Calculations on LaAsP (P21/c) with HSEsol+SOC yield a computed smallest direct gap of 1.257 eV.

With DFT (PBEsol), we obtain for a neutral niobium vacancy in Ta2NbN3 (Amm2) (30-atom cell, from the pure elements) a defect formation energy of 3.8 eV.

With DFT (PBEsol), we obtain for a neutral nitrogen vacancy (site 1 of 5) in Al2B4N5As (Cm) (24-atom cell, from the pure elements) a defect formation energy of 3.7 eV.

Calculations on LaNi2SbN (100) (Cmcm) (3.8 Å film) with HSE06 hybrid DFT (remark: doubtful) yield a work function of 3.1 eV.

With r²SCAN+D3(BJ), we obtain for a sheet of Sc2S3 (P-3m1) (3 layers) a cleavage energy of 0.3 J/m2.

With DFT (PBEsol), we obtain for Ba4PBiO (100) (I4mm) (12.8 Å film) a work function of 2.5 eV.

With HSE06 hybrid DFT, we obtain for Pb substituting for Al in Y2ScAlN4 (I-4) (1 in 4) a computed widest gap near the Fermi level of 1.387 eV and a computed gap between filled and empty levels of 0.000 eV.

Calculations on a sheet of MnPtSe4 (C2/m) (1 layer) with rVV10 (remark: not the ground state) yield an electron affinity of 5.2 eV.

With r²SCANh, we obtain for K2CaSnO4 (P2/m) a computed widest gap near the Fermi level of 3.526 eV and a computed gap between filled and empty levels of 3.526 eV.

Calculations on BaIrIn2 (001) (Cmcm) (4.0 Å film) with DFT (PBEsol) yield a computed band gap of 0.0 eV.

Calculations on YFeSi (100) (P4/nmm) (8.0 Å film) with DFT (PBEsol) yield a work function of 3.7 eV.

With DFT (PBEsol), we obtain for Nb2Co7 (C2/m) a shortest distance between two atoms of 2.257 Å.

Calculations on Zr2WSi2 (P4/mbm) with r2SCAN meta-GGA yield a volume of 17 Å³/atom.

Calculations on Ta substituting for Nb (6-fold site) in LuAlNb2O8 (P1) (1 in 6) with HSE06 hybrid DFT yield a substitution energy of -0.6 eV.

Calculations on MnAgZn (110) (P4/nmm) (5.9 Å film) with PET-OMat-S (machine-learned potential) yield a surface energy of 1.3 J/m2.

With r2SCAN meta-GGA, we obtain for Sr2Sb2Te (100) (I4/mmm) (8.6 Å film) a surface energy of 0.5 J/m2.

Calculations on Rb2Na2ThO4 (C2/m) with r2SCAN meta-GGA yield a lattice constant a of 13.11 Å, a lattice constant b of 3.766 Å and a lattice constant c of 9.223 Å.

Calculations on La2CuNiRu2Ge4 (C222) with HSE06 hybrid DFT yield a computed band gap of 0.0 eV.

With r²SCAN+rVV10, we obtain for the neutral carbon self-interstitial in NiC2N2S2 (C2/m) (42-atom cell) a net spin moment of the cell of 10 μB and a largest spin moment on one atom of 1.490 μB.

With PBEsol+DMFT, we obtain for Sr2CuO2ClBr (100) (I4mm) (3.9 Å film) a largest lasting moment of a d shell in the paramagnet of 0.863 μB and a largest instantaneous moment of a d shell of 0.943 μB.

Calculations on Mn7FePd6Ni2 (C2) with r2SCAN meta-GGA (remark: not the ground state; doubtful: it relaxed to a cell whose proportions differ from the given one's by over 8%) yield a density of states within about 0.4 eV of the Fermi level of 0.447 states/eV per atom, a spin polarisation near the Fermi level of -39.61 %, a largest spin moment on one atom of 4.175 μB and an energy of mixing from Mn4Pd3Ni and Fe4Pd3Ni in the I4/mmm structure of 14.69 meV/atom.

Calculations on the (110) surface of CaZnTeO5 (C2/c) (10.1 Å film) with BEEF-vdW yield an electron affinity of 4.1 eV.

With HSE12, we obtain for Sn4GeTe5 (100) (I4) (19.7 Å film) a computed smallest direct gap of 1.096 eV.

With r2SCAN meta-GGA, we obtain for the (110) surface of Nb3Ir4Zn (P4/mmm) (8.1 Å film) a density of states within about 0.2 eV of the Fermi level of 0.848 states/eV per atom.